Simulation summary

1. TiSn2S6 [P-31m, no. 162], isolated sheet, 1 layer: HSE06+D3 mean distance to the closest neighbouring atom 2.478 Å, distance between the outermost atomic planes 2.859 Å, lattice parameter a 6.218 Å
2. RhCu5 [Cmmm, no. 65], (100) face, 5.5 Å film: r²SCAN mean distance to the closest neighbouring atom 2.497 Å, geometric slab thickness excluding atomic radii 3.815 Å, shortest interatomic distance 2.474 Å
3. Ca4PdIn [C2/c, no. 15], (001) face, 8.4 Å film: r²SCAN mean distance to the closest neighbouring atom 2.980 Å, geometric slab thickness excluding atomic radii 7.921 Å, shortest interatomic distance 2.786 Å
4. YbVO4 [I41/amd, no. 141], (110) face, 7.4 Å film: GGA-PBEsol mean distance to the closest neighbouring atom 1.794 Å, geometric slab thickness excluding atomic radii 6.931 Å, shortest interatomic distance 1.697 Å